Calculated properties

r2SCAN meta-GGA gives La at an Zr site in a-ZrB₂ (mean over sites) (remark: a learned potential made the glass) a QTAIM charge of La of 1.27 e, a Bader atomic volume of La of 18.7 Å³, a magnetic moment of La of 0 μ_B and a NN distance around La of 2.58 Å.